DFT results

crystal & space group & method & high-frequency dielectric constant ε∞ & min. optical phonon freq. [cm^-1] & highest Γ-point phonon frequency including LO–TO splitting [cm^-1] & 1/ε∞ − 1/ε_0 \\
\hline
Li2CN2 & I4/mmm, no. 139 & r²SCAN & 2.62 & 288 & 2218 & 0.183 \\